First-principles data

When HfGeO4 (I41/amd) is calculated with r²SCAN, the bulk modulus B is 226 GPa. When HfGeO4 (I41/a) is measured, the bulk modulus is 242 GPa.
When CuPdZr (I4mm) is calculated with PET-MAD-S 1.6 (machine-learned potential), the bulk modulus B is 127 GPa.
When Pb₂SnZn₃Co₆ (Immm) is calculated with MACE-MPA-0 (machine-learned potential), the bulk modulus B is 131 GPa.
We ran CHGNet 0.3.0 (machine-learned potential) on BaSrW2O8 (I-4) and found that its bulk modulus B is 54 GPa.
When In₈P₇As (P3m1) is calculated with PBEsol, the bulk modulus B is 65 GPa.
We ran PET-OMat-S (machine-learned potential) on Pt2CdGa2 (P-3m1) and found that its bulk modulus B is 115 GPa.
When Nb₂WZrN₄ (P3m1) is calculated with MACE-MPA-0 (machine-learned potential), the bulk modulus B is 292 GPa.
When In₂Ir₃Zr₂ (R3̄m) is calculated with PBEsol, the bulk modulus B is 165 GPa.
We ran PET-OMat-S (machine-learned potential) on Zr₃As (Pm3̄n) and found that its bulk modulus B is 100 GPa.
We ran MACE-MPA-0 (machine-learned potential) on Rb2PbSe2O8 (R-3m) and found that its bulk modulus B is 29 GPa.
We ran PBEsol on TiWSiN (Pmm2) and found that its bulk modulus B is 235 GPa.
We ran PBEsol on Ir6Zn3Al2Ga (Immm) and found that its bulk modulus B is 245 GPa.
When In₂Ba₆ON (Fm3̄m) is calculated with HSE06, the bulk modulus B is 33 GPa.
We ran HSE06 on KBaAs (F-43m) and found that its bulk modulus B is 24 GPa.
When Ru₂BaO₆ (P3̄1m) is calculated with SevenNet-l3i5 (machine-learned potential), the bulk modulus B is 83 GPa.
When SrPd2Al3 (P6/mmm) is calculated with HSE06, the bulk modulus B is 92 GPa.